HSE06-D3(BJ) on r²SCAN+rVV10 geometries gives a bilayer of HfSSe (S-Hf-Se from the bottom) on HfSSe (Se-Hf-S from the bottom) in AcB BaC stacking (registry given bottom first, anions in caps) (remark: not checked against measurements; sensitive to the layer spacing, which this method didn't relax) an energy relative to the AcB CbA stacking of 87.32 meV per unit cell.